Calculated properties

LAK on r2SCAN geometries predicts that an O atom (bonded to 2 In and 1 Zn; to 2 In and 2 Zn without the defect; 3.18 Å from the defect) at an O vacancy (charge +2; the missing O was bonded to 2 In and 1 Zn; nearest metals Zn at 2.0 Å, In at 2.0 Å, In at 2.6 Å, Ga at 3.1 Å and Ga at 3.2 Å) in amorphous InGaZnO4 cooled from the melt at 270 K/ps (remark: such values missed their lab check; a learned potential made the glass) has a quadrupole coupling C_Q of ¹⁷O of 5.29 MHz.